Simulation summary

## Bi2CN2O2 (P-3m1)
r2SCAN results
cell volume per atom: 16 Å^3/atom

## La2ScInO6 (P21/c)
HSE06 results
cell volume per atom: 14 Å^3/atom

## LuHf2NbO8 (I-4m2)
MACE-MPA-0+D3(BJ) (machine-learned potential) results
cell volume per atom: 13 Å^3/atom

## Mo12IrPt3 (Fm-3)
PBEsol results
cell volume per atom: 15 Å^3/atom